{"formula": "ScZr4Ni5Sn5", "sg": "R3m, no. 160", "xc": "DFT-PBE", "atomic volume [Å3/atom]": 19.4}